Calculated properties

At the HISS level, V_O near the m-ZrO2(001)/a-SiO2 interface (4.6 Å from interface 2 in a-SiO2, coordinated by 2 Si) (remark: one site in one model; a metastable level in HSE06; not converged with the cell's size; the same calculation in HSE06 missed its lab check) shows a +2/+1 transition energy with respect to the valence-band top of monoclinic ZrO2 of 3.70 eV.